Calculations on a single He atom inserted into amorphous Ti₄₂Si₈N₅₀ (mean over cells) with r²SCAN on a learned potential's geometries (remark: a learned potential made the glass) yield an average hop distance along the lowest-barrier percolating path of 2.0 Å.
Calculations on a single O atom inserted into amorphous Ti₆₀Ni₄₀ (mean over cells) with r²SCAN on a learned potential's geometries (remark: a learned potential made the glass) yield an average hop distance along the lowest-barrier percolating path of 1.5 Å.
Calculations on an extra O atom in amorphous Mo36Si18N46 (mean over cells) with r²SCAN on a learned potential's geometries (remark: a learned potential made the glass) yield an average hop distance along the lowest-barrier percolating path of 1.2 Å.